First-principles data

We ran rVV10 on Mo3SeS3Te2 (Cm) and found that its bulk modulus is 51 GPa. We ran HSE06 on TaSiGe (P3112, No. 151) and found that its bulk modulus is 184 GPa. When CsAsH (C2/m, No. 12) is calculated with PBEsol, the bulk modulus is 11 GPa. When MnPt3Sb8 (R-3, No. 148) is calculated with MACE-MPA-0 (machine-learned potential) (remark: not the ground state), the bulk modulus is 67 GPa. We ran PET-MAD-S 1.6 (machine-learned potential) on Hf4NbMoC4N2 (C2) and found that its bulk modulus is 252 GPa. We ran PBEsol on Rb2AgLiTe2 (P-4m2) and found that its bulk modulus is 22 GPa. We ran r2SCAN on InB2As3 (Imm2, No. 44) and found that its bulk modulus is 100 GPa. We ran HSE06 on Ba2NH (P-3m1) and found that its bulk modulus is 33 GPa. When Zr6CO2 (P-31m, No. 162) is calculated with PBEsol, the bulk modulus is 171 GPa. We ran PBEsol on CdSnSb2 (I-42d, No. 122) and found that its bulk modulus is 43 GPa. When Sn3SiO8 (Immm, No. 71) is calculated with r2SCAN, the bulk modulus is 221 GPa. We ran PET-OMat-S (machine-learned potential) on MgPb2SSe2 (P3m1, No. 156) and found that its bulk modulus is 49 GPa. When Ir2AlGaO8 (Imm2, No. 44) is calculated with MACE-MPA-0 (machine-learned potential), the bulk modulus is 186 GPa. We ran PBEsol on Ru4RhAl5 (P4/m, No. 83) and found that its bulk modulus is 219 GPa. When Hg3InGa2Te3I3 (P31m, No. 157) is calculated with MACE-MPA-0+D3(BJ) (machine-learned potential), the bulk modulus is 24 GPa. We ran PET-OMAD-S (machine-learned potential) on CuGa2PSeS (C2221, No. 20) and found that its bulk modulus is 77 GPa.